Calculated properties

Crystal, Symmetry, Case, Functional, Remark, Result, measured
GaGeO3, P-31m, -, r2SCAN meta-GGA, -, "lattice contribution to the thermal conductivity at room temperature, maximized over direction (Boltzmann equation, r2SCAN functional) 43.47 W/(m K)", -
CdZn2Se3, Cc, -, r2SCAN meta-GGA, -, rigidity modulus 24 GPa; Young's modulus E 63 GPa, -
Sc4In2O, I4/mmm, -, Boltzmann equation in r2SCAN, -, ratio of coherence conductivity κc to total lattice thermal conductivity κL at room temperature (BTE with the r2SCAN functional) 2.08 %; average phonon broadening relative to mode frequency at room temperature from the BTE with the r2SCAN functional 1.67 %, -
Th2Se3, Pnma, -, "r2SCAN, with independent particles", -, imaginary refractive index k of the film at 365 nm 0.91; optical constant n of the film at a wavelength of 365 nm 3.33, -
Ge3Si13, P1, -, r2SCAN meta-GGA, -, enthalpy of formation 0.01 eV/atom, -
CdAlSbTe, R3m, (11-20) facet, r2SCAN meta-GGA, -, ionization potential (IP) 5.30 eV, -
Na2O, Fm-3m, -, DD-r2SCANH, -, theoretical band gap 5.35 eV, -
Mg2CdZn2Se5, Imm2, -, Boltzmann equation in r2SCAN, -, "ratio of coherence conductivity κc to total lattice thermal conductivity κL at room temperature (BTE with the r2SCAN functional) 2.00 %; κL anisotropy (max/min) at room temperature from the r²SCAN phonon BTE 1.59; lattice contribution to the thermal conductivity along the least conducting axis at room temperature, calculated by solving the BTE with the r²SCAN functional 5.21 W/(m K); average phonon broadening relative to mode frequency at room temperature from the BTE with the r2SCAN functional 1.10 %; mean phonon thermal conductivity at room temperature calculated with the r2SCAN functional 6.8 W/(m K)", -
wadeite-type Rb2TiSi3O9, -, -, r2SCAN meta-GGA, -, total magnetic moment per atom 0.00 μB/atom, -
pyrochlore La2Hf2O7, Fd-3m, temperature: 300, r2SCAN meta-GGA, -, c-axis lattice thermal conductivity at room temperature from the Boltzmann transport equation with r2SCAN 2.83 W/(m K), -
LiNb2O5, C2/m, -, HSE06 hybrid DFT, -, total magnetic moment per atom 0.00 μB/atom, -
GdVO4, I41/amd, -, r2SCAN+U, -, theoretical density 5.48 g cm⁻³; decomposition energy (negative if stable) -204 meV per atom, "density 5.48 g/cm³ (zircon, single crystal)"
AgCuZnSnTe4, I-4, -, r2SCAN+rVV10, without scattering by electrons, "κL along a at room temperature (BTE, r2SCAN) 3.62 W/(m K); lattice contribution to the thermal conductivity along b at room temperature (Boltzmann transport, r2SCAN meta-GGA) 3.62 W/(m K); c-axis lattice thermal conductivity at room temperature from the Boltzmann transport equation with r2SCAN 2.99 W/(m K); κL (avg., isotopically pure, 300 K, r2SCAN-BTE) 3.44 W/(m K); lattice contribution to the thermal conductivity at room temperature, maximized over direction (Boltzmann equation, r2SCAN functional) 3.62 W/(m K)", -
monazite-type ThSiO4, -, -, r2SCAN meta-GGA, -, theoretical density 7.21 g cm⁻³; decomposition energy (negative if stable) 13 meV per atom; cohesive energy of the solid 7.28 eV/atom, "density 7.18 g/cm³ (huttonite (monazite group), calculated from X-ray cell)"
V5Te8, C2/m, -, r2SCAN+rVV10, -, "spectral bandwidth of optical hyperbolicity 0.00 eV; CIE 1976 a,b chroma 2; lightness in CIE L*a*b* colour space 71; a* value -2; colour coordinate b* -2; minimum ħω_p over polarizations 1.09 eV", -
Nb3Cu, P4/nmm, (104) surface, r2SCAN meta-GGA, -, E_vac − EF 4.44 eV, -
LaGeBi, Cmcm, -, DFT-LDA, -, rigidity modulus 42 GPa; Young's modulus E 105 GPa, -
Y5SnTe4, I4/m, -, r2SCAN meta-GGA, -, theoretical density 6.02 g cm⁻³; decomposition energy (negative if stable) 4 meV per atom; cohesive energy of the solid 4.76 eV/atom; total density of states (TDOS) at EF 0.45 per eV per atom, -
SrAs2P, P-1, -, r2SCAN meta-GGA, -, rigidity modulus 24 GPa; Young's modulus E 61 GPa, -
Al2Te4O11, Pc, (10-1) facet, r2SCAN meta-GGA, -, surface energy 0.72 J m⁻², -
Pd2AgGa, P4/mmm, -, r2SCAN meta-GGA, -, enthalpy of formation -0.45 eV/atom, -
NaPrO2, I41/amd, -, "full matrix elements in PBEsol, on HSE06's bands", -, mobility of electrons from a full-matrix-element calculation 86 cm²/(V s), -
cubic Ti2C, -, -, r2SCAN meta-GGA, -, square root of the Fermi-surface average of v_F² 3.07 10⁵ m/s; plasma frequency along the a axis 2.64 eV; plasma frequency for light polarized along b 2.64 eV; c-axis plasma frequency 2.64 eV, -
Hf3Si2, P4/mbm, -, isotropic Eliashberg theory in PBEsol, -, superconducting critical temperature Tc from the isotropic Eliashberg equations 0.2 K, -